Computed values

Sc6CN2 [C2/m], helium at an interstitial site | DFT (r2SCAN) | binding energy of one added He atom: -1.78 eV | volume that one added He atom takes up: 4.9 Å³ | change of the cell's net moment with one He atom added: 0.00 μB
Ag16Hg8CoSi7O32 [P1] | DFT (r2SCAN) | bulk modulus: 54 GPa
Cu2MgGeSe4 [I-4] | r2SCAN+rVV10 | density: 5.02 g/cm³ | energy above competing phases: 31 meV/atom | cohesive energy: 3.68 eV/atom
Li4C3 [C2/m], (110) surface | DFT (r2SCAN) | ionization potential: 2.29 eV